When SnGe (R3m) is calculated with PBE+D3, the DOS within ~0.2 eV of E_F is 0.112 states/eV per atom.